Calculated properties

With PBE0, we obtain for Ca5Ga2As6 (space group Pbam) (-1.2% biaxial strain in the (100) plane) a computed min. direct gap of 1.474 eV.

With GGA-PBE, we obtain for a sheet of nickel phosphorus trisulfide (remark: not the ground state) an ionization potential of 5.26 eV.

Calculations on Na3TaSe4 (space group I-43m) with GW (G0W0@PBEsol) yield a computed min. direct gap of 2.842 eV.

With PBE+D3(BJ), we obtain for InGaSeTe (space group Cm) (-1.5% biaxial strain in the (100) plane) an energy difference ΔE with respect to the unstrained lattice of 3.593 meV/atom and an average in-plane normal stress (+ tensile, − compressive) of -1.243 GPa.